HSE06 hybrid DFT run on trigonal Ga2NAs (space group P3m1), under biaxial strain of +0.5% in the (0001) plane finished: cell volume per atom = 16.8 A^3/atom
r2SCAN+rVV10 run on hexagonal RhBa (space group P6_3/mmc) finished: cell volume per atom = 29.3 A^3/atom
HSE06 hybrid DFT run on BeSe (space group P42/mnm) finished: cell volume per atom = 17.9 A^3/atom
r2SCANh run on tetragonal BiNaFr2H2F4 (space group I4/mmm) finished: cell volume per atom = 19.8 A^3/atom
DFT (PBEsol) run on CSi7 (space group R3) (remark: doubtful: the cells may differ in a second way, such as a distortion that only some of them made, so their differences needn't come from the stated change) finished: cell volume per atom = 14.9 A^3/atom
DFT (PBEsol) run on monoclinic MgSr2BaTe4 (space group P2/m) finished: cell volume per atom = 35.2 A^3/atom
DFT-LDA run on LaYNiCu (space group Amm2) finished: cell volume per atom = 20.7 A^3/atom
DFT-LDA run on trigonal MgCa2Se3 (space group P-3m1) finished: cell volume per atom = 22.7 A^3/atom
AM05 run on tetragonal SnRh2Ti (space group I4/mmm) finished: cell volume per atom = 15.2 A^3/atom
AM05 run on tetragonal GaNi2Pd (space group P4/mmm), under biaxial strain of +1.6% in the (110) plane finished: cell volume per atom = 12.4 A^3/atom
r2SCAN+SOC run on orthorhombic Ru2Ge (space group Immm) finished: cell volume per atom = 14.4 A^3/atom
DFT (PBEsol) run on Ti3NbN4 (space group I4/mmm) finished: cell volume per atom = 9.6 A^3/atom